tetragonal Pt5Ni4Ag (P4/mmm, no. 123) | r²SCAN+rVV10 | magnetic moment 0.53 μB per atom
rhombohedral Co2AgCu (R-3m, no. 166), up-down-up-down spin configuration | MS-B86bl | magnetic moment 0.00 μB per atom